Within r2SCAN ΔSCF on r2SCAN+rVV10 geometries, an O atom (in CH2O; bonded to C, and to Al of the surface) of reacted HCHO (turned into CH3O2 (with OH from the slab, on Al)) on amorphous Al2O3 surface with OH at an areal density of 7.2 nm⁻² (0.90 nm⁻² coverage) (remark: one small patch, and a learned potential made the glass; the surface is metastable, as it has a lower form; other products may be lower) is found to have an O 1s BE (vs. E_vac of the adsorbate-free surface, one-point calibration to experiment) of 536.35 eV, an oxygen 1s core-electron binding energy shift (ΔCEBE) from the same level in the substrate of 0.32 eV, an O 1s initial-state shift vs. the substrate line of -0.34 eV and an O 1s XPS shift due to final-state effects, measured from the substrate's own peak of 0.66 eV.
Within r2SCAN ΔSCF on r2SCAN+rVV10 geometries, a surface O atom (bonded to Mo of the adsorbate; 1.9 Å above the adsorbate-free surface's top heavy atom) beside reacted MoF6 (turned into F6MoO (with O from the slab, on In and Zn)) on amorphous InGaZnO4 with 6.9 OH per nm² (coverage 0.86 per nm²) (remark: its lab check passed, but had no case like this; one small patch, and a learned potential made the glass; the surface is metastable, as it has a lower form; other products may be lower; less sure, as electrons probably drifted into a level that the hole pulls down) is found to have an O 1s BE (vs. E_vac of the adsorbate-free surface, one-point calibration to experiment) of 536.88 eV, an oxygen 1s core-electron binding energy shift (ΔCEBE) from the same level in the substrate of 2.33 eV and an O 1s XPS shift due to final-state effects, measured from the substrate's own peak of 0.13 eV.
An O atom (bonded to 3 Mo of the surface) of reacted N2O (split into N2 (on Mo) and O (on Mo)) on bare Mo(110) (coverage 0.89 per nm²) was studied in r2SCAN ΔSCF on r2SCAN+rVV10 geometries (remark: other products may be lower), where its O 1s core-electron binding energy (CEBE) from EF on a scale anchored to one measured line equals 530.21 eV.
An O atom (in C5O5W; bonded to C, and to Si of the surface) of reacted W(CO)6 (split into C5O5W (on Si) and CO (on Si)) on bare Si(100), with buckled dimers (p(2×2)) (coverage 0.85 per nm²) was studied in PBEsol ΔSCF on r2SCAN+rVV10 geometries (remark: its lab check passed, but had no case like this; other products may be lower), where its O 1s BE (vs. E_vac of the adsorbate-free surface, one-point calibration to experiment) equals 538.56 eV.